Simulation summary

HSE06 ΔSCF on r2SCAN+rVV10 geometries run on hydroxylated monoclinic HfO2(-111), with 2.3 terminal OH and 2.3 bridging OH per nm², surface Hf atom (bonded to 6 O, and to O of the adsorbate; 1.6 Å below the adsorbate-free surface's top heavy atom) beside the adsorbed product of the step O-GaEt2* + H2O → O-GaEt(OH)* + C2H6 (earlier: GaEt3 binds at O-H and loses Et as C2H6), coverage 0.76 per nm² (remark: its lab check passed, but had no case like this; its calibration, in a metal, may not carry over; the product may have lower forms; less sure for a transition metal in a compound) finished: core-level Hf 4f7/2 binding energy (from the vacuum level of the adsorbate-free surface, calibrated to one measured line) = 21.47 eV